First-principles data

According to PBE, InGaAl2As2Sb2 [Fmm2] has an energy of mixing from GaAlAsSb and InAlAsSb in the Pmm2 structure of -0.431 meV/atom.